formula & space group & theory & result \\
\hline
rhombohedral SnSc2Te4 & R3m, no. 160 & vdW-DF-cx & density of states within about 0.2 eV of the Fermi energy 0.220 states/eV per atom; ΔE (vs. I-4m2 phase) -76.71 meV atom⁻¹ \\
Mn2CrGaO6 & R3 & DFT (PBEsol) & V/N 10 Å³ per atom \\
tetragonal LuGaH4F2 & I4/mmm, no. 139 & DFT (PBEsol) & unit cell dimension a 5.297 Å; c lattice constant 8.243 Å; density ρ 4.116 g/cm³ \\
hexagonal CdAuSb & P63mc, no. 186 & DFT (PBEsol) & bulk modulus B 77 GPa \\